Q: What does r2SCAN+D3(BJ)-ATM give for Sr5Pd in P4/mmm?
A: The formation enthalpy is -0.16 eV atom⁻¹.